DFT results

Al<sub>4</sub>GaP<sub>4</sub>As(010) (Cm), 5.8 Å slab by HSEsol → calculated E<sub>gap</sub> 1.04 eV
NdNiSb2 (P4/nmm), (100) surface, 4.3 Å film by MACE-MPA-0 (machine-learned potential) → E<sub>surf</sub> 0.69 J m⁻²
WCa<sub>3</sub>N<sub>3</sub>(0001) (P6<sub>3</sub>/m), 7.5 Å slab by DFT-PBEsol → electron work function 2.71 eV
GaSc<sub>3</sub>(10-10) (P6<sub>3</sub>/mmc), 10.7 Å slab by DFT-r2SCAN → average nearest-neighbor distance ⟨d<sub>NN</sub>⟩ 2.981 Å, slab thickness between the outermost nuclei 8.840 Å, min. internuclear distance 2.966 Å
LiRaAgAs2 (I-4m2) by DFT-HSE06 → mean density of states in a window of roughly ±0.2 eV centred on E<sub>F</sub> 0.053 states/eV per atom
Ga<sub>2</sub>MgSe<sub>2</sub>Te<sub>2</sub> (P1) by DFT (LDA) → calculated maximum bandgap in the neighbourhood of the Fermi energy 1.438 eV, calculated electronic gap between occupied and empty levels 1.438 eV
Cs<sub>2</sub>N<sub>3</sub>Br(100) (P4/mbm), 12.5 Å slab by DFT-HSE06 → calculated lowest direct bandgap 4.857 eV
PNF<sub>2</sub> (Cmc2<sub>1</sub>), Ge incorporated on the N sublattice, 1/8 substitution by rVV10 → ΔE<sub>sub</sub> 3.17 eV
C15 Rh<sub>2</sub>Lu (Fd-3m), neutral Lu vacancy, 24-atom host supercell, Lu-rich regime by DFT-r2SCAN → E<sub>form</sub> 3.14 eV
In<sub>2</sub>NiY<sub>6</sub> (P-62m), neutral native Y interstitial, 27 atoms per supercell by DFT-r2SCAN → maximum displacement of a host atom from its unrelaxed position 2.799 Å
Al<sub>3</sub>Cu<sub>3</sub>Ni(11-20) (R3m), 5.4 Å slab by DFT-HSE06 → mean density of states in a window of roughly ±0.2 eV centred on E<sub>F</sub> 0.307 states/eV per atom
Mo<sub>2</sub>WV<sub>2</sub>(0001) (R-3m), 8.9 Å slab by MS-B86bl → electron work function 3.87 eV
orthorhombic CuSrO<sub>2</sub>, W incorporated on the Cu sublattice, 1/8 substitution by DFT-r2SCAN → mean density of states in a window of roughly ±0.4 eV centred on E<sub>F</sub> 0.192 states/eV per atom
Al<sub>2</sub>GaCo<sub>3</sub> (P4/mmm) by DFT-PBEsol → mean density of states in a window of roughly ±0.4 eV centred on E<sub>F</sub> 0.544 states/eV per atom
ZnIr<sub>3</sub>Ru<sub>2</sub>(110) (P4/mmm), 7.6 Å slab by TASK → electron work function 4.84 eV
Mo<sub>7</sub>W<sub>5</sub>(100) (C2/m), 13.3 Å slab by DFT-HSE06 → electron work function 4.77 eV
chalcopyrite AlAgS<sub>2</sub>, Lu incorporated on the Ag sublattice, 1/8 substitution by DFT-PBEsol → ΔE<sub>sub</sub> 0.32 eV
MgCd3S3Se (P3m1), neutral Cd vacancy (site 3 of 3), 32-atom cell, from the pure elements by BLYP (remark: doubtful: it includes the strain energy of another functional's geometry) → E<sub>form</sub> 2.83 eV
WTa<sub>2</sub>O<sub>6</sub>(001) (P4<sub>2</sub>/mnm), 16.9 Å slab by DFT-PBEsol → E<sub>surf</sub> 2.06 J m⁻²
PbLiRbCl<sub>6</sub>(11-20) (P312), 6.6 Å slab by DFT (LDA) → CBM depth below vacuum 5.67 eV
ZnGa2O4 (Imma), Mg substituting for Zn, 1 in 4 by r²SCAN+rVV10 → ΔE<sub>sub</sub> -3.03 eV
In<sub>2</sub>GeSiO<sub>7</sub> (Cm), Cd incorporated on the In sublattice, 1/6 substitution by DFT-r2SCAN → ΔE<sub>sub</sub> 3.37 eV
Au<sub>3</sub>TiMg<sub>2</sub>(110) (P4/mmm), 4.5 Å slab by DFT-HSE06 (remark: doubtful: it includes the strain energy of another functional's geometry) → E<sub>surf</sub> 1.06 J m⁻²
Al<sub>4</sub>InIr<sub>5</sub>(101) (P4/mmm), 8.8 Å slab by DFT-PBEsol → mean density of states in a window of roughly ±0.2 eV centred on E<sub>F</sub> 0.481 states/eV per atom